Q: What does r²SCAN+rVV10 give for Si (110) with a Ba2MgWO6 (100) overlayer, lattice match 2?
A: The work of separation per unit area is 1.31 J m⁻², the smallest cross-interface atomic separation is 1.71 angstrom and the interface dipole barrier is -1.77 eV.

Task: estimate the r²SCAN+rVV10 result for InSb (111)A with a CaMgC2O6 (10-14) overlayer.
Answer: work of separation per unit area 0.524 J m⁻², smallest cross-interface atomic separation 2.38 angstrom and interface dipole barrier -0.525 eV

Q: What does r²SCAN+rVV10 give for Tl(0001) on Nb-ended Nb2AlC(0001) (211 MAX structure)?
A: The interface separation energy is 2.44 J m⁻², the work of adhesion (lesser of the work of separation and twice the metal surface energy) is 0.938 J m⁻², the contact angle is 0 ° and the vertical distance across the interface is 2.51 angstrom.

Task: estimate the r²SCAN+rVV10 result for CuGaSe2 (110) with a rhombohedral BaTiO3 (11-20) overlayer.
Answer: work of separation per unit area 1.07 J m⁻², smallest cross-interface atomic separation 1.89 angstrom and interface dipole barrier -1.48 eV